Calculated properties

According to MACE-MPA-0 (machine-learned potential), tetragonal Au5Cu3 (#123) has a formation energy from the elements of -0.04 eV/atom.